{"compound": "single Cu adatom on Pd_1ML/Cu(100) (pseudomorphic)", "method": "transition-state theory on PBEsol with r2SCAN+rVV10's prefactor", "remark": "not checked against measurements; the adatom is partly embedded, or the surface buckles under it; probably depends on the cell's size; the added element's arrangement is assumed; the prefactor is assumed, and may be tenfold off", "rate per path of exchange with a surface atom (25 °C) [s⁻¹]": 7.4e-08, "rate per path of exchange with a surface atom (100 °C) [s⁻¹]": 0.00067, "rate per path of exchange with a surface atom (250 °C) [s⁻¹]": 22, "rate per path of exchange with a surface atom (400 °C) [s⁻¹]": 7000}